First-principles data

Calculations on SnLa2PbO6 (#146) with MACE-MPA-0+D3(BJ) (machine-learned potential) yield a c44 of 31.15 GPa, a highest zone-center phonon frequency of the computed cell of 568.3 cm-1, an isotropic Poisson ratio (VRH) of 0.312, a polycrystalline P-wave velocity of 4.111 km/s, a vt (polycrystal) of 2.149 km/s and a ΘD (elastic) of 283.0 K.
Calculations on Sc4P3S (#65) with DFT-PBEsol yield a formation enthalpy of -1.7 eV per atom.
With DFT (r2SCAN), we obtain for Sr-site La (site 3 of 3) in Sr5CaZn6 (#12) (site fraction 1/15) an average DOS within approximately ±0.4 eV of the Fermi level of 0.675 states/eV per atom.
Calculations on the (100) LaCoGeN surface (#129) (film thickness 5.7 Å) with PBEsol+DMFT yield a largest persistent d-electron local moment in the paramagnet of 0.640 μ_B, a largest unscreened (instantaneous) d-shell local moment of 1.500 μ_B and a mass enhancement factor of 1.864.
Calculations on SrMg6Zn4 (P-6m2) with LAK yield an average DOS within approximately ±0.4 eV of the Fermi level of 0.346 states/eV per atom.
With SevenNet-l3i5 (machine-learned potential), we obtain for Na4MgSiGeSe6 (#1) a compression modulus of 26 GPa.
With DFT (LDA), we obtain for the (101) CaIr2Zn4 surface (#139) (film thickness 4.1 Å) an electron work function of 3.9 eV.
With r²SCAN+D3(BJ), we obtain for a neutral Sn vacancy (site 1 of 4) in a sheet of MgSn4ZnO6 (36-atom cell) a calculated largest gap near EF of 1.737 eV and a calculated electronic gap between occupied and empty levels of 0.902 eV.
Calculations on the neutral O vacancy (next to 1 Mg and 1 Ta) in Ba3MgTaNbO9 (#156) (30-atom simulation cell) with r²SCAN+D3(BJ) yield a calculated largest gap near EF of 2.629 eV and a calculated electronic gap between occupied and empty levels of 0.157 eV.
Calculations on the neutral Tc vacancy in LiTcF6 (#225) (32-atom simulation cell) with DFT (r2SCAN) (remark: doubtful) yield an average nearest-neighbor outward relaxation at the defect site of 0.196 angstrom.
Calculations on La2Y4LiAg5 (I4/mmm) with DFT (r2SCAN) yield an atomic volume of 25 Å3/atom.
With r²SCAN+SOC, we obtain for Bi substituting for Si (site 3 of 3) in Nb5Si3 (Fmmm) (1 in 12) an average DOS within approximately ±0.4 eV of the Fermi level of 0.436 states/eV per atom.
With DFT (LDA), we obtain for Mn-site Ag in MnAl12 (#204) (site fraction 1/4) (remark: doubtful: it includes the strain energy of another functional's geometry) a ΔE_sub of 2.0 eV.
With optB88-vdW, we obtain for the (100) Ba2As surface (#139) (film thickness 7.4 Å) (remark: doubtful: it includes the strain energy of another functional's geometry) an E_surf of 0.5 J/m².
Calculations on the neutral Pt vacancy (site 4 of 4) in HfPt4Se9Te (#156) (45-atom simulation cell, with respect to the elemental phases) with rev-vdW-DF2 (remark: doubtful: it includes the strain energy of another functional's geometry) yield an energy of formation of 3.0 eV.
Calculations on Mn-site vanadium in TaMn4Rh (#216) (site fraction 1/16) with TM (remark: doubtful: the average over energy may be far from the value at the Fermi level itself, and can even change the other way) yield an average DOS within approximately ±0.4 eV of the Fermi level of 1.198 states/eV per atom.
Calculations on the neutral Co vacancy (site 1 of 2) in RuCo2CuAl4 (#123) (32-atom simulation cell) with optB88-vdW yield an average DOS within approximately ±0.4 eV of the Fermi level of 0.347 states/eV per atom.
Calculations on In-site Sn in In2GeSiO7 (#8) (site fraction 1/6) with hybrid DFT (HSE06) yield a calculated largest gap near EF of 3.782 eV and a calculated electronic gap between occupied and empty levels of 0.000 eV.
Calculations on the (010) surface of Ti5FeN6 (C2/m) (8.9 Å film) with hybrid DFT (HSE06) (remark: not the ground state; doubtful: it includes the strain energy of another functional's geometry) yield an E_surf of 2.9 J/m².
With B1WC, we obtain for Se substituting for S (site 1 of 3) in AgCu2PS4 (Pmn21) (1 in 16) a calculated largest gap near EF of 2.206 eV and a calculated electronic gap between occupied and empty levels of 2.206 eV.
With DFT (r2SCAN), we obtain for Ge-site Sn in CuAl2-type FeGe2 (site fraction 1/16) a ΔE_sub of 0.3 eV.
Calculations on a neutral Ge vacancy (next to 2 Ge and 2 Si) in SiGe (P-4m2) (64-atom cell) with DFT (r2SCAN) yield an average nearest-neighbor outward relaxation at the defect site of -0.228 angstrom and a greatest distance moved by any host atom of 0.403 angstrom.
Calculations on the (10-10) Ca3Pd2In3Ge surface (#189) (film thickness 13.1 Å) with hybrid DFT (HSE06) (remark: doubtful: it includes the strain energy of another functional's geometry) yield an E_surf of 0.8 J/m².
With HISS, we obtain for Al-site Ge (site 1 of 4) in Mg3LaAl8 (#156) (4.17% Ge doping) an average DOS within approximately ±0.4 eV of the Fermi level of 0.326 states/eV per atom.
With vdW-DF3-opt2, we obtain for Zr2CoNiBi2 (P-4m2) an atomic volume of 20 Å3/atom.
With r²SCAN+rVV10, we obtain for BeCdZn2S4 (#160) a calculated largest gap near EF of 2.232 eV and a calculated electronic gap between occupied and empty levels of 2.232 eV.
With DFT (r2SCAN), we obtain for the (100) surface of Al3PAs2 (I-4m2) (6.0 Å film) an ionization energy of 5.7 eV.
Calculations on the (100) surface of Rb2HgGeSe4 (I-4) (7.7 Å film) with mBEEF yield an electron affinity of 3.7 eV.
With hybrid DFT (HSE06), we obtain for the (100) surface of AmOCl (P4/nmm) (9.9 Å film) a largest single-site spin moment (m_max) of 5.394 μ_B.
Calculations on the (11-20) NaF3 surface (#166) (film thickness 5.6 Å) with DFT-PBEsol yield an E_surf of 0.2 J/m².
Calculations on ScPt2Si (Cmcm) with DFT (r2SCAN) yield a formation enthalpy of -1.2 eV per atom.
Calculations on CsAgF3 (I4/mcm) with r²SCAN+rVV10 yield an average DOS within approximately ±0.4 eV of the Fermi level of 0.255 states/eV per atom.